Ga₃Al₄P₆As (Cm), In substitutional on Ga (site 1 of 3), 1 in 9 / TASK / calculated largest Eg near the Fermi energy: 2.420 eV / calculated ε(lowest unoccupied) − ε(highest occupied): 2.420 eV